Calculated properties

[r²SCAN with HSE06 band edges] rhombohedral YOF, Pt_i center (remark: a lower state may be missing; spin-orbit coupling matters here, and is left out; less sure for a partly filled d or f shell; the host's gap may be too narrow): E(0/+2) - E_VBM = 3.01 eV, E_CBM - E(0/+2) = 3.63 eV
[r²SCAN+rVV10] diamond(100)-(2×1), with one H on each dimer atom, after replacing 7.9 H per nm² by Br, 1.01 nm² cell: avg. Bader partial charge, added Br on 1 C = -0.12 e, mean Br-C bond length for added Br bonded to 1 C = 1.960 angstrom
[PBE0-D3(BJ)/SMD//B3LYP-D4] breaking of the silicon-silicon bond in SiF3-Si(OH)3 (a molecular model of silicon) by the HF2⁻ ion in water, 3 additional explicit water molecules, 1 M etchant, associative mechanism (remark: this method missed its lab check): fourth transition-state free energy with respect to infinitely separated reactants (2 hydrogen transfers, 25 °C) = 33.7 kJ/mol, G(product complex) − G(separated reactants) at 25 °C = -158.9 kJ/mol
[r²SCAN+rVV10] ferroelectric orthorhombic (Pca2_1) ZrO2 with 3.12% uncompensated oxygen vacancies (per O site), lattice-matched to the (111) plane of the polar phase at -2% biaxial strain, in its own lowest-energy orientation, Zr32O62 supercell (remark: not checked against measurements): relative energy with respect to the ferroelectric Pca2_1 film = 0.0 meV per formula unit
[PBEsol ΔSCF on r²SCAN+rVV10 geometries] clean Cu(111), surface Cu atom (bonded to 9 Cu, and to C of the adsorbate; 0.2 Å above the adsorbate-free surface's top heavy atom) beside the adsorbed product of the step Cu(acac)2 → Cu(acac)* + acac*, adsorption density 1.14 nm⁻² (remark: its lab check passed, but had no case like this; the product may have lower forms): BE(Cu 2p3/2) relative to the Fermi edge with single-line experimental calibration = 932.60 eV, Cu 2p3/2 binding energy shift relative to the substrate peak = -0.21 eV
[r²SCAN] TaN(0001) slab (space group P-62m, no. 189), ε-phase structure, 17.5 Å slab, relaxed in the 1×1 cell, a cut that shares one atomic plane's atoms between the two sides, with N outermost on one side and Ta and N on the other, on the side cut with Ta and N outermost, for the Ta atom 1.25 Å below the outermost atom (remark: r2SCAN probably overstates the clean faces' magnetism): atomic displacement along the outward surface normal from the bulk-truncated position = 0.06 angstrom, in-plane displacement from the bulk position = 0.01 angstrom, QTAIM atomic charge = 1.76 e, shortest tantalum-nitrogen distance = 2.017 angstrom, on-site magnetic moment m = 0.00 μ_B
[r²SCAN] amorphous In-Zn oxide (In:Zn = 1:3), In atom (bonded to 6 O; 2.60 Å from the defect) at interstitial H (charge +1; as a hydroxyl; nearest metals Zn at 2.4 Å, Zn at 2.4 Å, Zn at 2.6 Å, In at 2.6 Å and In at 2.9 Å) (remark: such values missed their lab check, which had only other elements; a learned potential made the glass): QCC C_Q for In-115 = -165 MHz, quadrupolar asymmetry parameter η_Q = 0.88
[PBEsol] N diffusion along the Σ7 (321)[-111] symmetric tilt grain boundary in bcc Ta (remark: the same calculation in r2SCAN missed its lab check): ΔE_sub of N relative to the most stable N state there = 1.36 eV, ΔE(N_i) relative to the most stable N state there = 0.00 eV
[DD-PBE0 on HSE06 geometries] h-BN, O_N-V_B pair, at the measured lattice, charge 0, spin 1, about C2v symmetry, nucleus: N with 3 B at 1.44 to 1.45 Å, 2.37 Å from the atom with the most spin, mean of 2 alike: isotropic hyperfine parameter A_iso of ¹⁴N = 6.92 MHz, ¹⁴N anisotropic hyperfine constant b (A∥ = a + 2b) = 1.40 MHz, ¹⁴N nuclear quadrupole coupling constant = -0.33 MHz, local spin population from Voronoi analysis = 0.042 electrons
[r²SCAN+rVV10//rev-vdW-DF2] CH3CH2C adsorbed on Al-terminated D023-ZrAl3(110) (remark: the same calculation in rev-vdW-DF2 missed its lab check): formation energy with CH4(g) and H2(g) as reference states = 2.73 eV
[r²SCAN] TaSi2 (space group P6222), interstitial Rh (remark: not checked against measurements): dissolution energy of Rh, referenced to bulk Rh = 2.23 eV
[r²SCAN] B-for-Si substitution at the coincidence interface of Ru(0001) on tetragonal MoSi2(110), one solute per 1.24 nm² of interface, lattice-matched at 7:19 surface cells with a 4.2° twist, mismatch strain of 1.6% and 1.3% taken up by Ru (remark: not checked against measurements; an idealized interface, with no sites tried inside the Ru; the conductor would break within itself first): free surface segregation energy, substitutional bulk MoSi2 reference, solute at the Ru fracture surface, negative for binding = -0.83 eV
[TASK on r²SCAN+rVV10 geometries] P-substituted 2H-WSe2 (P63/mmc, 1% of Se replaced, N_P = 3.2×10²⁰ cm⁻³), periodically doped bulk layered solid, neutral dopants, cell held at the pristine r2SCAN+rVV10 size and shape, no spin-orbit interaction (remark: the same calculation in HSE06 missed its lab check): m_opt,c of the pristine host under rigid-band hole doping to the same carrier concentration = 0.917 m_e, optical effective mass perpendicular to the c axis of the undoped host in the rigid-band approximation at the same hole concentration = 0.777 m_e
[CCSD(T) with a fixed core hole on r²SCAN+rVV10 geometries] gaseous trifluoroacetic acid (CF3COOH), O atom (bonded to H and C), free gas-phase molecule: shift in O 1s core ionisation energy relative to oxygen attached to 2 H in H2O gas = 1.49 eV
[BEEF-vdW on rev-vdW-DF2 geometries] clean Ti(0001), ordered monolayer of the thiol C10H5F17S (R-SH → RS* + ½ H2, R = 1H,1H,2H,2H-perfluorodecyl) (remark: this kind of calculation missed its lab check; r2SCAN+rVV10's magnetism here may be an artefact; at one density or more, without spin, though the layer may be magnetic): packing density with the lowest energy per molecule among 2.25, 2.69 and 3.37 = 2.25 molecules/nm²
[HSE06] alpha-GaN, Be_Ga-Be_Ga pair, ground-state configuration in each charge state (remark: not checked against measurements): Ω_rel for q = -1 with E_F at the valence-band maximum = -10.4 Å³, relaxation volume for q = -1, E_F at the CBM = -16.5 Å³, slope of defect formation energy vs. (001) biaxial tensile strain, charge state -1, Fermi level at VBM = 281 meV/%, strain derivative of the defect formation energy for uniaxial stress along [100] (tensile strain positive), charge state -1, E_F at the VBM, minimum over defect orientations = 94 meV/%, strain coefficient of the formation energy (tension positive) for uniaxial loading along [100] with free lateral relaxation, most positive over orientations, charge -1, Fermi level at E_V = 98 meV/%